At the r2SCAN+rVV10 level, Sr₆Ge₂ON (P2₁/c, no. 14) shows an electrons per atom (filled shells, N 2p) of 4.9 and a band centre from the Fermi level (filled shells, N 2p) of -1.03 eV.
According to r2SCAN+U+rVV10, Mn₅CuBr₁₂ (C2/m, no. 12) has an electrons per atom (filled shells, Cu 3d) of 9.5, a band centre from the valence band top (filled shells, Cu 3d) of -2.30 eV, an electrons per atom (filled shells, Mn 3d) of 5.2, a band centre from the valence band top (filled shells, Mn 3d) of -3.39 eV, an electrons per atom (filled shells, Br 4p) of 5.5 and a band centre from the valence band top (filled shells, Br 4p) of -2.40 eV.
According to DFT (r2SCAN), MgBiCsF₆ (Imma, no. 74) has an electrons per atom (filled shells, Cs 5p) of 6.0, a band centre from the valence band top (filled shells, Cs 5p) of -5.90 eV, an electrons per atom (filled shells, Bi 6s) of 1.9, a band centre from the valence band top (filled shells, Bi 6s) of -7.31 eV, an electrons per atom (filled shells, Bi 6p) of 0.9 and a band centre from the valence band top (filled shells, Bi 6p) of -4.11 eV.
According to DFT (r2SCAN), MoV₃Zr₂ (R3̄m, no. 166) has an electrons per atom (filled shells, Zr 4d) of 3.1, a band centre from the Fermi level (filled shells, Zr 4d) of -1.31 eV, an electrons per atom (filled shells, V 3d) of 3.9, a band centre from the Fermi level (filled shells, V 3d) of -1.20 eV, an electrons per atom (filled shells, Mo 4d) of 5.6 and a band centre from the Fermi level (filled shells, Mo 4d) of -1.86 eV.
At the r2SCAN+U level, AlGaMnO₄ (Cmcm, no. 63) shows an electrons per atom (filled shells, Mn 3d) of 5.2, a band centre from the valence band top (filled shells, Mn 3d) of -2.36 eV, an electrons per atom (filled shells, Ga 4s) of 0.5, a band centre from the valence band top (filled shells, Ga 4s) of -7.03 eV, an electrons per atom (filled shells, Ga 4p) of 0.8 and a band centre from the valence band top (filled shells, Ga 4p) of -5.00 eV.
At the DFT (r2SCAN) level, InRhNb (Immm, no. 71) shows an electrons per atom (filled shells, In 5p) of 2.2 and a band centre from the Fermi level (filled shells, In 5p) of -3.37 eV.
At the r2SCAN+rVV10 level, C7H5I2O2Re (C2/m) shows an electrons per atom (filled shells, Re 5d) of 5.6, a band centre from the valence band top (filled shells, Re 5d) of -2.82 eV, an electrons per atom (filled shells, H 1s) of 0.7, a band centre from the valence band top (filled shells, H 1s) of -6.96 eV, an electrons per atom (filled shells, C 2p) of 2.6 and a band centre from the valence band top (filled shells, C 2p) of -5.74 eV.
According to DFT (r2SCAN), Zn₉La₂Ca (R3̄m, no. 166) has an electrons per atom (filled shells, La 5d) of 3.1, a band centre from the Fermi level (filled shells, La 5d) of -1.85 eV, an electrons per atom (filled shells, La 4f) of 0.2, a band centre from the Fermi level (filled shells, La 4f) of -1.14 eV, an electrons per atom (filled shells, Zn 3d) of 10 and a band centre from the Fermi level (filled shells, Zn 3d) of -7.39 eV.
At the r2SCAN+rVV10 level, Al₂Cs₃P₃ (P2₁/m, no. 11) shows an electrons per atom (filled shells, Cs 5p) of 5.9, a band centre from the valence band top (filled shells, Cs 5p) of -9.29 eV, an electrons per atom (filled shells, Al 3p) of 1.8, an electrons per atom (filled shells, P 3p) of 4.3 and a band centre from the valence band top (filled shells, P 3p) of -1.65 eV.
According to DFT (r2SCAN), Re₂LaSi₂ (Imma, no. 74) has an electrons per atom (filled shells, Si 3p) of 2.9 and a band centre from the Fermi level (filled shells, Si 3p) of -3.63 eV.
According to DFT (r2SCAN), AuAg₂MgY₄ (R3̄m, no. 166) has an electrons per atom (filled shells, Y 4d) of 2.2, a band centre from the Fermi level (filled shells, Y 4d) of -1.83 eV, an electrons per atom (filled shells, Ag 4d) of 9.7, a band centre from the Fermi level (filled shells, Ag 4d) of -5.13 eV, an electrons per atom (filled shells, Au 5d) of 9.5 and a band centre from the Fermi level (filled shells, Au 5d) of -5.19 eV.
According to DFT (r2SCAN), AgVCl6 (R-3) has an electrons per atom (filled shells, Ag 4d) of 9.8, a band centre from the valence band top (filled shells, Ag 4d) of -2.23 eV, an electrons per atom (filled shells, V 3d) of 3.4, a band centre from the valence band top (filled shells, V 3d) of -3.40 eV, an electrons per atom (filled shells, Cl 3p) of 5.3 and a band centre from the valence band top (filled shells, Cl 3p) of -2.46 eV.
According to DFT (r2SCAN), Mn₈WSc₃ (P1, no. 1) has an electrons per atom (filled shells, Sc 3d) of 2.0, a band centre from the Fermi level (filled shells, Sc 3d) of -1.58 eV, an electrons per atom (filled shells, W 5d) of 5.3, a band centre from the Fermi level (filled shells, W 5d) of -1.70 eV, an electrons per atom (filled shells, Mn 3d) of 5.7 and a band centre from the Fermi level (filled shells, Mn 3d) of -2.90 eV.
At the DFT (r2SCAN) level, La2Pt3AgSn4 (P-4m2) shows an electrons per atom (filled shells, La 5d) of 2.1, a band centre from the Fermi level (filled shells, La 5d) of -2.30 eV, an electrons per atom (filled shells, La 4f) of 0.2, a band centre from the Fermi level (filled shells, La 4f) of -1.70 eV, an electrons per atom (filled shells, Pt 5d) of 9.0 and a band centre from the Fermi level (filled shells, Pt 5d) of -3.56 eV.
At the r2SCAN+rVV10 level, Cs2CeAg2Se4 (C2/m) shows an electrons per atom (filled shells, Cs 5p) of 6.0, a band centre from the valence band top (filled shells, Cs 5p) of -8.62 eV, an electrons per atom (filled shells, Ag 4d) of 9.8, a band centre from the valence band top (filled shells, Ag 4d) of -3.70 eV, an electrons per atom (filled shells, Ce 5d) of 2.1 and an electrons per atom (filled shells, Ce 4f) of 1.1.
According to DFT (r2SCAN), In₃CuPd₁₂ (P4/mmm, no. 123) has an electrons per atom (filled shells, In 5p) of 1.9 and a band centre from the Fermi level (filled shells, In 5p) of -3.67 eV.